{"compound": "tetragonal Ba5Sn3", "space_group": "I4/mcm", "method": "DFT (r2SCAN)", "formation energy from the elements [eV/atom]": -0.77}
{"compound": "Sr7LaTa4Nb2V2O24", "space_group": "C2", "method": "DFT (r2SCAN)", "magnetization M [Bohr magnetons per atom]": 0.00}
{"compound": "Li3MgHf8Zr4N16", "space_group": "I4/mmm", "method": "DFT-PBEsol", "density [g/cm3]": 9.67, "formation energy ΔEcp relative to the most competing phases [meV per atom]": 19, "electronic density of states at the Fermi level N(EF) [per eV per atom]": 0.13}
{"compound": "trigonal NaLiCu2Sn4Te4Se2", "space_group": "P3m1", "method": "hybrid DFT (HSE06)", "volume per atom [Å3/atom]": 26.7}
{"compound": "Na2TaWO6", "space_group": "R-3", "method": "DFT (r2SCAN)", "300 K resistivity of 8-nm-wide square nanowires calculated with the r²SCAN functional [uOhm cm]": 37.7}
{"compound": "orthorhombic Ba3PdO4", "space_group": "Pnma", "method": "r²SCAN+rVV10", "magnetization M [Bohr magnetons per atom]": 0.00}
{"compound": "Sc3SiSe2", "space_group": "Immm", "system": "spin-orbit: if heavy", "method": "phonons alone in r²SCAN, at 300 K", "resistivity due to electron-phonon scattering at 300 K [uOhm cm]": 19.15, "conduction-electron mean free path at 300 K calculated with r2SCAN plus any correction for spin-orbit interaction [nm]": 10.5}
{"compound": "PtSiS", "space_group": "P213", "method": "G0W0@r²SCAN, with spin-orbit coupling where it matters, at 300 K", "electron DOS effective mass (G0W0) [mₑ]": 6.74}